DFT results

Compound, Space group, Method, Result
Rb3Tb2DyTe6, C2/m, r²SCAN+rVV10, electron effective mass for density of states calculations 1.3 mₑ; N_c at room temperature 3.8e+19 per cm³; energy offset of the second conduction band from the first 0.21 eV; effective mass of a hole (m*_h) 0.52 mₑ; valence band DOS mass 1.0 mₑ; N_v at room temperature 2.7e+19 per cm³
Rb2Y2NpS6, C2/m, r²SCAN+rVV10, electron effective mass for density of states calculations 5.7 mₑ; N_c at room temperature 3.4e+20 per cm³; separation between the lowest conduction band and the next one of the same spin 0.00 eV; effective mass of a hole (m*_h) 9.3 mₑ; valence band DOS mass 9.6 mₑ; N_v at room temperature 7.4e+20 per cm³
Cs2Rb2BeSb2, R-3m, r²SCAN+rVV10, electron effective mass for density of states calculations 0.30 mₑ; N_c at room temperature 4e+18 per cm³; energy offset of the second conduction band from the first 1.01 eV; effective mass of a hole (m*_h) 1.8 mₑ; valence band DOS mass 4.0 mₑ; N_v at room temperature 2e+20 per cm³
CuTi(PO4)2, P21/m, r2SCAN, electron effective mass for density of states calculations 14 mₑ; N_c at room temperature 1.3e+21 per cm³; separation between the lowest conduction band and the next one of the same spin 0.06 eV; effective mass of a hole (m*_h) 45 mₑ; valence band DOS mass 16 mₑ; N_v at room temperature 1.6e+21 per cm³
Tl2MnSnF6, R-3, r²SCAN+U, electron effective mass for density of states calculations 2.9 mₑ; N_c at room temperature 1.2e+20 per cm³; separation between the lowest conduction band and the next one of the same spin 0.09 eV; effective mass of a hole (m*_h) 1.9 mₑ; valence band DOS mass 2.0 mₑ; N_v at room temperature 7.4e+19 per cm³
ordered Sr0.75Ca0.25HfO3, Pm, r2SCAN, electron effective mass for density of states calculations 0.85 mₑ; N_c at room temperature 2e+19 per cm³; energy offset of the second conduction band from the first 0.08 eV; effective mass of a hole (m*_h) 3.8 mₑ; valence band DOS mass 6.8 mₑ; N_v at room temperature 4.4e+20 per cm³
Ra2CoMoO6, Fm-3m, r²SCAN+U, electron effective mass for density of states calculations 4.6 mₑ; N_c at room temperature 2.5e+20 per cm³; separation between the lowest conduction band and the next one of the same spin 0.22 eV; effective mass of a hole (m*_h) 4.9 mₑ; valence band DOS mass 8.7 mₑ; N_v at room temperature 6.5e+20 per cm³
C6H15BrN3NaO3, P31c, r²SCAN+rVV10, electron effective mass for density of states calculations 0.58 mₑ; N_c at room temperature 1.1e+19 per cm³; energy offset of the second conduction band from the first 1.08 eV; effective mass of a hole (m*_h) 17 mₑ; valence band DOS mass 21 mₑ; N_v at room temperature 2.4e+21 per cm³
BaMnPoO6, P312, r2SCAN, electron effective mass for density of states calculations 1.2 mₑ; N_c at room temperature 3.1e+19 per cm³; separation between the lowest conduction band and the next one of the same spin 0.61 eV; effective mass of a hole (m*_h) 20 mₑ; valence band DOS mass 17 mₑ; N_v at room temperature 1.7e+21 per cm³
Ca2Tc3O8, C2/m, r2SCAN, electron effective mass for density of states calculations 11 mₑ; N_c at room temperature 9.6e+20 per cm³; separation between the lowest conduction band and the next one of the same spin 0.00 eV; effective mass of a hole (m*_h) 13 mₑ; valence band DOS mass 12 mₑ; N_v at room temperature 1.1e+21 per cm³
Ba2Y(BO3)2Cl, P2_1/m, r2SCAN, electron effective mass for density of states calculations 1.3 mₑ; N_c at room temperature 3.6e+19 per cm³; energy offset of the second conduction band from the first 0.03 eV; effective mass of a hole (m*_h) 3.4 mₑ; valence band DOS mass 3.7 mₑ; N_v at room temperature 1.8e+20 per cm³
K4V(CN)6, P21/c, r2SCAN, electron effective mass for density of states calculations 1.5 mₑ; N_c at room temperature 4.6e+19 per cm³; separation between the lowest conduction band and the next one of the same spin 0.05 eV; separation between E_c↑ and E_c↓ 0.08 eV; valence band DOS mass 22 mₑ; N_v at room temperature 2.6e+21 per cm³
Na3US4, Cmmm, r2SCAN, electron effective mass for density of states calculations 9.5 mₑ; N_c at room temperature 7.3e+20 per cm³; separation between the lowest conduction band and the next one of the same spin 0.00 eV; valence band DOS mass 31 mₑ; N_v at room temperature 4.3e+21 per cm³; energy separation to the next valence band of the same spin 0.27 eV
ZnScInTe3, P2_1/m, r²SCAN+rVV10, electron effective mass for density of states calculations 1.1 mₑ; N_c at room temperature 2.7e+19 per cm³; energy offset of the second conduction band from the first 0.00 eV; effective mass of a hole (m*_h) 0.43 mₑ; valence band DOS mass 0.87 mₑ; N_v at room temperature 2e+19 per cm³
NaPuBr6, R-3, r²SCAN+rVV10, electron effective mass for density of states calculations 24 mₑ; N_c at room temperature 2.9e+21 per cm³; separation between the lowest conduction band and the next one of the same spin 0.03 eV; effective mass of a hole (m*_h) 6.0 mₑ; valence band DOS mass 5.7 mₑ; N_v at room temperature 3.5e+20 per cm³
RbK2CrH6, Fm-3m, r2SCAN, electron effective mass for density of states calculations 2.0 mₑ; N_c at room temperature 7e+19 per cm³; separation between the lowest conduction band and the next one of the same spin 0.41 eV; energy separation to the next valence band of the same spin 0.00 eV